DFT results

Ta2Cu (I4/mcm) / r2SCAN / mass density: 14.86 g/cm3 / mean NN distance: 2.576 Å / a-axis lattice constant: 6.295 Å / cell parameter along the c axis: 4.799 Å / mean distance d$_{avg}$ of the 10 nearest atoms from the Cu site: 2.611 Å
hexagonal Ni$_{2}$Te (P6$_{3}$/mmc, #194) / r2SCAN / mass density: 8.740 g/cm3 / mean NN distance: 2.498 Å / a-axis lattice constant: 3.762 Å / cell parameter along the c axis: 7.595 Å / mean distance d$_{avg}$ of the 7 nearest atoms from the Ni site: 2.519 Å
BaCdGa3 (I-4m2) / r2SCAN / mass density: 6.428 g/cm3 / mean NN distance: 2.838 Å / a-axis lattice constant: 4.599 Å / cell parameter along the c axis: 11.21 Å / mean distance d$_{avg}$ of the 4 nearest atoms from the Cd site: 2.747 Å
SrAu2MgSn (I-4m2) / r2SCAN / mass density: 8.588 g/cm3 / mean NN distance: 2.899 Å / a-axis lattice constant: 4.464 Å / cell parameter along the c axis: 12.12 Å / mean distance d$_{avg}$ of the 4 nearest atoms from the Mg site: 2.780 Å
BaSrAs2 (P-6m2) / r2SCAN / mass density: 4.585 g/cm3 / mean NN distance: 2.936 Å / a-axis lattice constant: 4.962 Å / cell parameter along the c axis: 6.366 Å / mean distance d$_{avg}$ of the 6 nearest atoms from the Sr site: 3.143 Å
RuBr3 (C2/m) / r2SCAN+rVV10 / mass density: 5.484 g/cm3 / mean NN distance: 2.497 Å / a-axis lattice constant: 6.309 Å / lattice parameter b: 10.76 Å / cell parameter along the c axis: 6.430 Å / conventional unit-cell parameter β: 108.9 deg; vs experiment: RuBr3 (Pmmn): density = 5.34 g/cm³ (single crystal, X-ray density)
hexagonal magnesium germanium nitride (P6$_{3}$/mmc, #194) / r2SCAN / mass density: 3.727 g/cm3 / mean NN distance: 1.822 Å / a-axis lattice constant: 3.420 Å / cell parameter along the c axis: 10.99 Å / mean distance d$_{avg}$ of the 6 nearest atoms from the Mg site: 2.244 Å; vs experiment: MgGeN2 (Pna21): density = 4.41 g/cm³ (X-ray density, X-ray powder diffraction)
HfRuPdGa (I-4m2) / r2SCAN / mass density: 12.14 g/cm3 / mean NN distance: 2.740 Å / a-axis lattice constant: 4.227 Å / cell parameter along the c axis: 6.979 Å / mean distance d$_{avg}$ of the 12 nearest atoms from the Hf site: 2.823 Å
monoclinic Ag$_{3}$NbS$_{2}$Te$_{2}$ (C2, #5) / PBEsol / mass density: 6.072 g/cm3 / mean NN distance: 2.437 Å / a-axis lattice constant: 12.91 Å / lattice parameter b: 5.863 Å / cell parameter along the c axis: 5.975 Å / conventional unit-cell parameter β: 117.2 deg
orthorhombic BiNi$_{3}$ (Fmmm, #69) / r2SCAN / mass density: 11.80 g/cm3 / mean NN distance: 2.666 Å / mean bond length at the Bi site for 12-fold coordination: 2.676 Å
triclinic Hg$_{4}$Mg$_{2}$S$_{3}$Se$_{3}$ (P1, #1) / r2SCAN / mass density: 6.177 g/cm3 / mean NN distance: 2.521 Å / a-axis lattice constant: 6.896 Å / lattice parameter b: 7.292 Å / cell parameter along the c axis: 7.296 Å / mean distance d$_{avg}$ of the 4 nearest atoms from the Mg site: 2.498 Å
cubic PRb$_{3}$Se$_{4}$ (I$\bar{4}$3m, #217) / HSE06 / mass density: 3.495 g/cm3 / mean NN distance: 2.660 Å / a-axis lattice constant: 8.307 Å / mean distance d$_{avg}$ of the 4 nearest atoms from the P site: 2.218 Å